Calculated properties

With r2SCAN meta-GGA, we obtain for scrutinyite-type tin dioxide a heat of formation of -1.9 eV/atom. Experimentally, SnO2 (cassiterite, P42/mnm) has a formation enthalpy of -581 kJ/mol (298 K).